DFT-PBEsol predicts that TaNbCr$_2$Co$_2$ [No. 44] has an average volume per atom of 13 Å^3/atom.